crystal, space group, system, method, result, measured
Ti3Sn2Sb2 (100), C2/m, 13.1 Å film, DFT-PBEsol, N(E) within ~0.2 eV of EF 1.035 states/eV per atom, -
SiC (10-10), P63/mmc, 12.4 Å film, DFT-PBE, electron work function 5.94 eV, "SiC (4H, P63mc): work function 4.5 eV"